Crystal, Space group, Case, Theory, Remark, Result
Ru3W, "P6_3/mmc, No. 194", -, LDA, doubtful: it includes the strain energy of another functional's geometry, E_form -0.1 eV/atom
Ga2InAsSb2(11-20) surface, "P3m1, No. 156", 4.3 Å thick film, PBE+D3(BJ), doubtful: it includes the strain energy of another functional's geometry, surface formation energy 0.6 J/m^2
AlZnMn2(110) surface, "P4/mmm, No. 123", 5.8 Å thick film, PBEsol, -, surface formation energy 2.0 J/m^2
SnSi5GeC5, Pm, -, PBE, -, volume per atom 13 A^3/atom